First-principles data

Ge dangling bond (backed by two Ge and one O) with P in place of the Ge near the interface of Al2O3 on Ge(001), distance from interface 1 0.8 Å, within Ge, upper (001) face adjoining Al2O3 / HSE06 (remark: one site in one model; not checked against measurements) / passivation reaction energy (negative if exothermic) exchanging atoms with black P and Ge (Fermi level at mid-gap of Ge) -0.40 eV